DFT results

Br2 F1 Sc1 in Immm, temperature: 300 by Boltzmann equation in r2SCAN+rVV10 → r2SCAN BTE lattice thermal conductivity at 300 K, averaged over x, y and z 6.18 W/(m·K), lattice thermal conductivity along the least conductive direction at 300 K (BTE, r2SCAN) 0.88 W/(m·K), maximum-to-minimum directional phonon thermal conductivity ratio at 300 K from vdW-corrected r²SCAN 10.7, r2SCAN+vdW average phonon linewidth-to-frequency ratio at 300 K 2.8 %, proportion of κ_L due to wave-like phonon tunnelling at 300 K (Boltzmann equation, r2SCAN) 2.00 %